ωB97X-D3(BJ) gives gaseous Fe(CO)3(NCMe)⁻ (doublet, rearranged, anion of: (acetonitrile)tricarbonyliron) a stockholder (Hirshfeld) charge on Fe of -0.07 e and a spin population (Hirshfeld) of the iron atom of 1.07.
ωB97X-D3(BJ) gives gaseous Fe(CO)4(PF3) (name: tetracarbonyl(trifluorophosphine)iron) a stockholder (Hirshfeld) charge on Fe of -0.13 e, a least positive Hirshfeld partial charge among the CO ligands of 0.00 e, a most positive Hirshfeld charge on a single CO ligand of 0.05 e and a Hirshfeld charge on the PF3 ligand of 0.04 e.